[HSE06] α-Al2O3 (R-3c), N on O's site next to a vacancy of O, charge 0, spin 1/2, about C1 symmetry, nucleus: O with 4 Al at 1.88 to 2.00 Å, 1.94 Å from the atom with the most spin: isotropic ¹⁷O hyperfine coupling a = -29.1 MHz, axial ¹⁷O hyperfine coupling b (A∥ = a + 2b) = -4.38 MHz, quadrupole coupling eQVzz/h of ¹⁷O = 2.94 MHz, field-gradient asymmetry η = 0.72, net spin on the atom (in its Voronoi cell) = 0.030 electrons, net s spin on the atom (in its PAW sphere) = 0.003 electrons
[harmonic transition-state theory on optB88-vdW//rev-vdW-DF2] dissociation step *Al(CH3)F2 → *AlF2 + *CH3 on the (110) facet of W (remark: the same calculation in rev-vdW-DF2 missed its lab check on barriers; no saddle, as the path falls straight to the products): log10 of the forward rate constant in s⁻¹ (200 °C) = 11.9, log10 of the forward rate constant in s⁻¹ (300 °C) = 12.0, log10 of the forward rate constant in s⁻¹ (400 °C) = 12.0, log10 of the backward rate constant in s⁻¹ (300 °C, per site at unit coverages) = 10.0, log10 of the reaction probability per collision from the gas (300 °C) = 0.0
[HSE06] HfZrO4 (P21), interstitial H, an ordered alloy: distance from the H atom to its nearest neighbour, O (charge +1) = 0.97 Å, distance from the H atom to its nearest neighbour, Zr (charge -1) = 1.94 Å
[r2SCAN] interstitial O in non-crystalline In-Ga oxide of metal ratio In:Ga = 2:1, site with a peroxide configuration at q = 0, O–Ga = 1.86 Å and O–In = 2.17 Å on one O, O–In = 2.22 and 2.52 Å on the other (remark: a learned potential made the glass; not checked against measurements, and a related check on crystals missed; a single hole may be bound too weakly; one site in one model; includes a lasting rearrangement of the glass; a lower form of another sort isn't counted; the holes would rather be in the valence band): transition level below conduction band (-1/-2) = 1.38 eV, transition level above valence band (-1/-2) = -0.03 eV
[RPBE//r²SCAN+rVV10] hydroxylated m-HfO2(-111) with 2.3 terminal and 2.3 bridging OH groups per nm², reaction O-H* + O-MoO2Cl* → (O)2MoO2* + HCl (later ligand exchange; following O-H* + MoO2Cl2 → O-MoO2Cl* + HCl; the grafted Mo is bonded to two O of the surface), 1.31 nm² surface cell (remark: not checked against measurements): reaction energy (to the separated products) = 1.05 eV, reaction energy (to the separated products, at the best site found) = 0.91 eV, reaction energy (to the adsorbed products, before desorption) = 2.41 eV
[transition-state theory on HSE06-D3(BJ)//r²SCAN+rVV10 with a ωB97M-V cluster correction] Si0.5Ge0.5(100)(2×1) with two H per dimer (one on each atom), etch step (*Si)2(*SiH)Ge(OH) + H2O(g) + H2O(g) → (*Si)(*SiH)Ge(OH)2 + *SiH + H2O(g) (H2O breaking the Ge-Si back bond, with a second H2O as the proton's relay), at the Ge atom initially bonded to one O (1.81 Å) and three Si (2.40, 2.41, 2.46 Å), 2.41 Å bond cleaved, 1.22 nm² surface cell (remark: r2SCAN+rVV10 missed its lab check on barriers; one random arrangement of the alloy): log10 of the rate constant of crossing the barrier in s⁻¹ (from the adsorbed state, 25 °C) = -24.9, log10 of the rate constant of crossing the barrier in s⁻¹ (from the adsorbed state, 250 °C) = -9.3, log10 of the rate constant of crossing the barrier in s⁻¹ (from the adsorbed state, 600 °C) = -1.0
[RPBE//rev-vdW-DF2] dissociation of adsorbed CH2 into adsorbed CH and an adsorbed H atom on Si-terminated IrSi(011) (axes b < a < c): activation barrier from the adsorbed reactant = 1.28 eV
[r²SCAN-D4//ωB97X-D3(BJ)] gaseous B2Cl4, name: diboron tetrachloride: adiabatic ionization energy = 9.55 eV
[HSE06] Si on Zr's site in a stack of orthorhombic Hf0.5Zr0.5O2 between W(001) electrodes with 6.0 more O per nm², host: orthorhombic Hf0.5Zr0.5O2, site coordination: 7 O, separation from the outer electrode plane at interface 1: 3.5 Å, density: 7.5×10¹³ cm⁻² (remark: one site in one model; the defect moves or rebonds away from this site; includes a wider rearrangement of the stack; another form of the defect shifts it differently; only its sign was checked against measurements): shift of the electron barrier (positive if the effective work function rises) = -0.34 eV
[r²SCAN+rVV10] ZrO2 (Pca2₁) doped with Sn at 12.5% of the cation sublattice, no applied stress, one quasirandom Zr28Sn4O64 supercell, single-domain homogeneous reversal, Pbcm-mediated, O crossing from one side of the cation planes to the other: mean travel of the anions relative to the cations = 0.739 Å, effective charge of an anion over its travel = -2.04 e
[PBEsol on rescaled r²SCAN geometries] hexagonal ruthenium (P6_3/mmc, hexagonal), freestanding NW (wire axis ∥ [0001], D = 0.99 nm), 24-atom repeat unit (remark: functionals differ widely on its moments): density of states at the Fermi level = 1.99 states/(eV atom)
[PBE0-D3(BJ)//ωB97X-D3(BJ)] the gas-phase dissociative ionization e⁻ + CuCp(OH) → CuCp⁺ + OH + 2 e⁻ (remark: not checked against measurements): thermochemical threshold energy at 0 K = 10.41 eV
[HSE06 ΔSCF on r²SCAN geometries] amorphous In-Ga-Zn-O (In:Ga:Zn = 1:3:2), Ga atom (neighbours O at 1.89, 1.90, 1.98 and 2.08 Å; H at 1.83 Å; nearest metal Zn at 2.87 Å; 1.76 Å from the defect) at an O vacancy holding one H (charge -1; as H on metal; the missing O was bonded to 2 In and 1 Ga; nearest metals Ga at 1.8 Å, In at 1.8 Å, In at 2.0 Å, Ga at 3.2 Å and Ga at 3.2 Å) (remark: not checked against measurements; a learned potential made the glass; it may ionize in a larger cell; metals trap two of the electrons, and in HSE06 such forms are almost never as stable as charge +1; without the cell's charged background, about 0.2 eV higher per unit of positive charge): core-level Ga 2p binding-energy shift (relative to its element's mean in the defect-free film) = 0.00 eV
[r²SCAN+rVV10] pseudomorphic Au on monolayer MoS2: biaxial misfit strain (positive if stretched) (against its own fcc (111)) = 9.4 %
[r²SCAN+rVV10//rev-vdW-DF2] the reaction Ti(N(CH3)2)2(CH3)Cl* + H* → Ti(N(CH3)2)2Cl* + CH4* on Al-terminated γ-TiAl(110) (remark: the same calculation in rev-vdW-DF2 missed its lab check; the slab's lower magnetic state isn't used): activation barrier from the separately adsorbed reactants = 1.38 eV
[r2SCAN] amorphous In-Ga-Zn-O (In:Ga:Zn = 2:1:3), Zn atom (bonded to 4 O; 3.47 Å from the defect) at an O vacancy holding one H (charge +1; as H on metal; the missing O was bonded to 2 In and 1 Zn; nearest metals Zn at 1.8 Å, In at 2.0 Å, In at 2.3 Å, In at 3.3 Å and Zn at 3.5 Å) (remark: such values missed their lab check; a learned potential made the glass): quadrupole coupling C_Q of ⁶⁷Zn = -15.2 MHz, field-gradient asymmetry η = 0.64
[PBEsol] SrMgIn3 (I-4m2), r2SCAN structure: ballistic conductance per area (across the (001) plane) = 0.237 ×10¹⁵ S/m², ballistic conductance per area (across the (100) plane) = 0.335 ×10¹⁵ S/m², ballistic conductance per area (across the (110) plane) = 0.366 ×10¹⁵ S/m², ballistic conductance per area (across the (101) plane) = 0.327 ×10¹⁵ S/m², ballistic conductance per area (across the (111) plane) = 0.357 ×10¹⁵ S/m²
[B2GP-PLYP-D3(BJ)//ωB97X-D3(BJ)] gaseous isoprene, name: 2-methyl-1,3-butadiene: vertical ionization energy = 8.82 eV, adiabatic ionization energy = 8.61 eV
[PBEsol on HSE06 geometries] bixbyite indium(III) oxide (Ia-3, cubic), F-F pair (F_i–F_O), charge +1, spin 1/2, about C1 symmetry, nucleus: In with 5 O at 2.10 to 2.23 Å and 1 F at 2.16 Å, 2.23 Å from the atom with the most spin: quadrupole coupling eQVzz/h of ¹¹⁵In = 232 MHz, net spin on the atom (in its Voronoi cell) = 0.003 electrons
[r²SCAN on HSE06 geometries] beta-silicon nitride, Fe at an interstitial site (Fe_i), charge +1, spin 3/2, about S6 symmetry, nucleus: Si with 4 N at 1.72 to 1.75 Å, 2.8 Å from the atom with the most spin, mean of 6 alike (remark: the isotropic part lacks core polarization): isotropic ²⁹Si hyperfine coupling a = 0.00 MHz, axial ²⁹Si hyperfine coupling b (A∥ = a + 2b) = -0.54 MHz
[r2SCAN] wurtzite aluminum nitride (P6_3mc, hexagonal), Br replacing N (BrN) (remark: this charge state isn't settled): Bader charge of the Br atom (defect charge +2) = -0.96 e, Bader charge of the Br atom (defect charge 0) = -0.97 e, Bader charge of the Br atom (defect charge -1) = -0.96 e
[r²SCAN+rVV10] tetragonal (P42/nmc) ZrO2 with Sn on 18.8% of the cation sites, stress-free, one quasi-random Zr26Sn6O64 cell: mean Bader charge of Sn = 2.59 e, mean Bader charge of Zr = 2.70 e, mean Bader charge of O = -1.34 e
[r2SCAN] amorphous Ga-Zn oxide (Ga:Zn = 2:1), O atom (bonded to 2 Ga and 1 Zn; 3.94 Å from the defect) at an O vacancy holding one H (charge -1; as H on metal; the missing O was bonded to 3 Ga; nearest metals Ga at 1.4 Å, Ga at 1.6 Å, Ga at 2.2 Å, Ga at 3.4 Å and Zn at 3.4 Å) (remark: such values missed their lab check; a learned potential made the glass; metals trap two of the electrons, and in HSE06 such forms are almost never as stable as charge +1; the sign means little, as η is near 1): quadrupole coupling C_Q of ¹⁷O = 4.04 MHz, field-gradient asymmetry η = 0.96
[HSE06] InGaZnO4 (P2/m), P on O's site, with its cations ordered, on the O site with 2 Ga + 2 Zn neighbours at a mean 2.03 Å, net spin 1 μB at charge 0 and 0 μB at charge -1, in a metastable form at charge -1 (remark: one charge is never the lowest (negative U); such values missed their lab check): relaxation energy (charge 0, from the geometry of charge -1) = 1.01 eV, Huang Rhys factor (charge 0, from the geometry of charge -1) = 47, effective phonon energy (charge 0, along the 0/-1 configuration coordinate) = 17 meV, relaxation energy (charge -1, from the geometry of charge 0) = 0.93 eV, Huang Rhys factor (charge -1, from the geometry of charge 0) = 44, effective phonon energy (charge -1, along the 0/-1 configuration coordinate) = 16 meV
[r2SCAN] amorphous indium gallium oxide with an atomic In:Ga ratio of 1:1, Ga atom (bonded to 4 O at 1.82 to 1.84 Å), defect-free, melt-quenched sample 4 (remark: such values missed their lab check; a learned potential made the glass; the sign means little, as η is near 1): quadrupole coupling C_Q of ⁷¹Ga = 5.3 MHz, field-gradient asymmetry η = 1
[PBE0-D3(BJ)/SMD//B3LYP-D4 with 12 explicit outer waters] formation of [Ru(C2H2O2S)(H2O)4]⁺ from [Ru(H2O)6]³⁺ and C2H2O2S²⁻ in aqueous solution with release of 2 H2O, ligand, in any protonation state: thioglycolate (remark: the same calculation in ωB97M-V/SMD missed its lab check; the method's mean absolute error on like measurements is 2.2 log units): log10 of the binding constant at 25 °C = 25.9
[r2SCAN] ZrO2:Ga (Pca2₁, 6.25% cation-site substitution, 1.56% of O sites vacant for charge balance), biaxially strained (+2%) (001) film, one Zr30Ga2O63 special quasi-random supercell, monodomain state, direction 1 the long axis and direction 3 the polar axis, with P measured from fluorite (remark: not checked against measurements; the polar phase is strongly distorted): piezoelectric constant d33,f of a clamped film (along its normal) = -5.19 pm/V
[rev-vdW-DF2//r²SCAN+rVV10] (2×1)-reconstructed Si(100) surface with each dimer atom capped by a single H, etch step (*Si)2(*SiH)SiF + HF(g) → (*Si)2SiF2 + *SiH2 (HF breaking the Si-Si dimer bond; doped with As; As in place of a subsurface Si, two bonds from the site), 1.18 nm² surface cell (remark: r2SCAN+rVV10 missed its lab check on barriers; a state is metallic, and so sensitive to the k-mesh; for very heavy doping, and the dopant's effect is uncertain by about 0.1 eV): activation barrier (from the adsorbed state) = 1.43 eV, transition-state energy (relative to the separated reactants) = 1.07 eV, reverse barrier = 2.36 eV
[PBEsol ΔSCF on r²SCAN+rVV10 geometries] RuAl(110) (clean surface), surface Ru atom (bonded to H, 6 Al and 4 Ru, and to S of the adsorbate; 0.2 Å above the adsorbate-free surface's top heavy atom) beside reacted BuSH (split into C4H9S (on Ru) and H (on Ru)), surface concentration Γ = 1.00 nm⁻² (remark: its lab check passed, but had no case like this; other products may be lower): core-level Ru 3d5/2 binding-energy shift (relative to the substrate's own line) = 0.39 eV
[HSE06 ΔSCF on r²SCAN geometries] baddeleyite (zirconium dioxide), Cl-C pair (ClO–CO), charge -1, on the O site with 4 Zr at 2.15 to 2.27 Å and the O site with 3 Zr at 2.05 to 2.16 Å, atom: Zr with 5 O at 2.12 to 2.22 Å, 1 C at 2.19 Å and 1 Cl at 2.43 Å, 2.2 Å from the defect (remark: such values missed their lab check, which had only other elements): core-level Zr 3d binding-energy shift (relative to the perfect crystal) = -1.29 eV
[LAK on r²SCAN geometries] amorphous In-Ga-Zn oxide (In:Ga:Zn = 1:1:2), In atom (neighbours O at 2.07, 2.14, 2.18, 2.22, 2.31 and 2.32 Å; nearest metal Zn at 2.99 Å; 4.77 Å from the defect) at an O vacancy holding one H (charge 0; as H on metal; the missing O was bonded to 2 In and 2 Zn; nearest metals In at 1.9 Å, Zn at 2.0 Å, Zn at 2.2 Å, In at 2.7 Å and Zn at 3.5 Å) (remark: a learned potential made the glass; this form is never the stable one in HSE06): net s spin on the atom (in its PAW sphere) = 0.002 electrons, net p spin on the atom (in its PAW sphere) = 0.000 electrons, net d spin on the atom (in its PAW sphere) = 0.000 electrons
[ωB97M-V without VV10//ωB97X-D3(BJ)] gaseous FeI(CO), name: carbonyliodoiron (remark: not checked against measurements): mean static electronic polarizability = 13.3 Å³